Computed values

Crystal & Symmetry & Method & Number of electrons in occupied 3p states per P atom & P 3p-band center vs. VBM (occupied states) [eV] & Number of electrons in occupied 4p states per Br atom & Br 4p-band center vs. VBM (occupied states) [eV] \\
\hline
rhombohedral Ba8As3PBr4 & R-3m, rhombohedral & r2SCAN+rVV10 & 5.0 & -0.39 & 5.8 & -4.19 \\